First-principles data

| Compound | Symmetry | Functional | Remark | ΔH<sub>f</sub> [eV/atom] |
|---|---|---|---|---|
| tetragonal C1 Cd1 N2 | No. 122 | LDA | doubtful: it includes the strain energy of another functional's geometry | 0.0 |